Computed values

With r2SCAN+rVV10, we obtain for polar orthorhombic (Pca21) HfO2 with Ba on 3.12% of the cation sites and compensating vacancies on 1.56% of the O sites (Hf31BaO63 SQS (one configuration), (001) film strained biaxially by +1%, collective polarization reversal, o-t-o path) (remark: the tetragonal structure is no minimum here, so the path may pass by others) a volume per cation site at the transition state of 34.12 Å^3 and a theoretical Eg (at the transition state) of 4.61 eV.